We ran r²SCAN+D3(BJ) on trigonal Sn$_{2}$HfO$_{6}$ [#162] and found that its lowest zone-center optical phonon frequency (negative if imaginary) is 103.9 cm-1, its orientationally averaged electronic relative permittivity ε$_{r}$,∞ is 4.198, its mean long-wavelength refractive index is 2.049 and its optical birefringence (extraordinary minus ordinary) is -0.069.